Calculations on Nb2 Ru6 V1 Zn3 (No. 71) with r2SCAN-L (remark: doubtful: it includes the strain energy of another functional's geometry) yield a formation energy of -0.27 eV per atom.

With r²SCAN, we obtain for Ge2 La1 Rh4(100) surface (No. 136) (11.6 Å thick) a surface energy of 1.75 J/m².

With r²SCAN, we obtain for the V$_{Ge}$[0] defect (5-fold site) in Ca2 Cu4 Ge3 Zn1 (No. 115) (30-atom supercell, referenced to the pure elements) a formation energy of 1.87 eV.

Calculations on Li substituting for Ag in AgIn (P6/mmm) (1 in 18) with r²SCAN yield a lattice constant a of 5.750 Å, a lattice constant c of 4.772 Å, a mean distance from the doped site to its 10 nearest neighbours of 2.852 Å and a change in volume per atom of -0.534 %.

Calculations on Ge1 La3 S2 (No. 71) with GGA-PBEsol yield an elastic Debye temperature of 299.3 K.

With GGA-PBEsol, we obtain for Ti5Ni6Al (Immm) a calculated band gap of 0.00 eV.

Calculations on Br4 Cl2 Rb2 Tc1(101) surface (No. 139) (5.8 Å thick) with r²SCAN yield a mean distance to the nearest neighbour of 2.650 Å, a distance between the film's outermost nuclei of 2.983 Å and a shortest distance between two atoms of 2.350 Å.

Calculations on Cu1 Fr1 O1(100) surface (No. 63) (12.2 Å thick) with r2SCAN+D4 yield an ionization potential of 2.14 eV.

Calculations on the V$_{Mn}$[0] defect in Mn1 Pt2 Sc1 (No. 123) (32-atom supercell, referenced to the pure elements) with r2SCAN+rVV10 yield a formation energy of 1.47 eV.

Calculations on the O$_{i}$[0] defect in Mo4 S3 Se2 Te3 (No. 6) (24-atom supercell, referenced to the pure elements) with TM (remark: doubtful: it includes the strain energy of another functional's geometry) yield a formation energy of 0.56 eV.

With GGA-PBEsol, we obtain for the Pb$_{Bi}$ defect (site 2 of 3) in Bi2 Sc3 Se1 (No. 12) (1 out of 12) a substitution energy of 0.54 eV.

Calculations on the Mo$_{Te}$[0] defect in ordered MoS$_{1.5}$Te$_{0.5}$ (No. 26) (24-atom supercell, referenced to the pure elements) with optB86b-vdW (remark: doubtful: it includes the strain energy of another functional's geometry) yield a formation energy of 4.05 eV.

With GGA-PBEsol, we obtain for Al1 As1 Ga1 Sb1 (No. 25) a formation energy of -0.23 eV per atom.

Calculations on CaScCu2Ga2 (P-3m1) with GGA-PBEsol yield an elastic constant C33 of 105.1 GPa, an elastic constant C44 of 32.74 GPa, a Poisson's ratio (Hill average) of 0.231, a longitudinal speed of sound in a polycrystal of 5.003 km/s, a transverse speed of sound in a polycrystal of 2.958 km/s and an elastic Debye temperature of 372.3 K.

Calculations on the V$_{O}$[0] defect in Co1 La1 O6 Po1 (No. 149) (supercell of 27 atoms) with r²SCAN yield a largest shift of a host atom of 0.347 Å.

With r²SCAN, we obtain for the (001) surface of BaIr4Ge6 (I-42m) (9.0 Å film) a density of states within about 0.2 eV of the Fermi level of 0.408 states/eV per atom.